Simulation summary

Within r²SCAN+rVV10//rev-vdW-DF2, the reaction Ru(acac)2(CO)2* → Ru(CH3C(O)CC(CH3)O)(acac)(CO)2* + H* on Al-terminated RuAl(100) (acac: acetylacetonate) (remark: the same calculation in rev-vdW-DF2 missed its lab check; the barrier may be far too high, as the path may not begin at the reactant's lowest pose) is found to have an activation barrier from the adsorbed reactant of 1.38 eV.
Within RPBE//rev-vdW-DF2, the reaction SiCl3OCH3* → SiCl2OCH3* + Cl* on Si-terminated ZrSi2(021) (axes c < a < b) (remark: an adsorbed state has a lower form, perhaps behind a barrier; the saddle is mainly another motion than the bond's breaking; the reactant is unbound in this method, so this means little) is found to have an activation barrier from the adsorbed reactant of 0.71 eV.
Within rev-vdW-DF2, the reaction SiH3N(CH3)2* → SiH2N(CH3)2* + H* on Ni/Si-terminated NiSi(111) precovered with 3.5 N(CH3)2 per nm² (1.16 nm² cell) (remark: this method missed its lab check on clean surfaces' barriers; an adsorbed state may be short-lived; the barrier may be far too high, as the path may not begin at the reactant's lowest pose; getting through the layer probably has a higher barrier) is found to have an activation barrier from the adsorbed reactant of 0.46 eV.
Within RPBE//rev-vdW-DF2, F loss from TaF₅* to give TaF₄* and F* on the Si-terminated (10-12) facet of TaSi₂ already carrying 6.5 I adatoms per nm² (A = 1.53 nm²) (remark: the surface itself rearranges; an adsorbed state may be short-lived; the search may have missed a lower arrangement of the layer; the reactant is unbound in this method, so this means little) is found to have an activation barrier from the adsorbed reactant of 1.96 eV.
the reaction AlCpCl2* → AlCl2* + (Cp)* on Al/Cu-terminated η2-CuAl(001) (axes b < c < a) was studied in r²SCAN+rVV10//rev-vdW-DF2 (remark: the same calculation in rev-vdW-DF2 missed its lab check), where its activation barrier from the adsorbed reactant equals 0.83 eV and its energy of the transition state relative to the gas-phase reactant equals -1.45 eV.
the dissociation of SiI₂OCH₃* into SiIOCH₃* and I* on the Si-terminated HfSi(210) surface (lattice parameters b < c < a) was studied in RPBE//rev-vdW-DF2 (remark: the top lies below the separated reactants or products), where its activation barrier from the adsorbed reactant equals -0.02 eV.
Within RPBE//rev-vdW-DF2, the reaction Al(C₂H₅)₃* → Al(C₂H₅)₂* + C₂H₅* on Al-terminated Al₃Ti(110) precovered with 2.9 CH₃CH(CH₃)O per nm² (A = 1.4 nm²) (remark: an adsorbed state may be short-lived; the layer rearranges into a lower form than its reference; the reactant is unbound in this method, so this means little) is found to have an activation barrier from the adsorbed reactant of 0.59 eV.
the reaction SiHCl3* → SiHCl2* + Cl* on Si-terminated PtSi(011) (axes b < a < c) precovered with 3.8 PF3 per nm² (A = 1.58 nm²) was studied in optB88-vdW//rev-vdW-DF2 (remark: the same calculation in rev-vdW-DF2 missed its lab check on clean surfaces' barriers; the layer has a lower arrangement that the search missed; the barrier may be too high, as the path starts above the reactants' lowest state; the layer rearranges into a higher form than its reference, and a lower one may exist; the saddle is mainly another motion than the bond's breaking), where its activation barrier from the adsorbed reactant equals 0.83 eV and its energy of the transition state relative to the gas-phase reactant equals 0.16 eV.
Within rev-vdW-DF2, the elementary step CH₃CCHC* → CH₂CCHC* + H* on the Al/Cu-terminated θ-CuAl₂(101) surface (remark: this method missed its lab check) is found to have an activation barrier from the adsorbed reactant of 1.48 eV.
the reaction CH3CH(CH3)OH* → CH3CH(CH2)OH* + H* on Ru(0001) precovered with 9.8 O per nm² (1.02 nm² cell) was studied in RPBE//rev-vdW-DF2 (remark: the barrier may be too high, as the path starts above the reactants' lowest state), where its activation barrier from the adsorbed reactant equals 1.34 eV and its energy of the transition state less that on the clean surface, both relative to the gas equals 0.26 eV.
Within rev-vdW-DF2, Cl atom transfer from adsorbed AlH₂Cl to the Al-terminated NiAl(100) surface, leaving AlH₂* (remark: this method missed its lab check; an earlier saddle may be higher) is found to have an activation barrier from the adsorbed reactant of 0.18 eV and an energy of the transition state relative to the gas-phase reactant of -2.48 eV.
Within RPBE//rev-vdW-DF2, the reaction SiFCH3* → SiCH3* + F* on Pt(111) (remark: the top lies below the separated reactants or products) is found to have an activation barrier from the adsorbed reactant of 1.49 eV.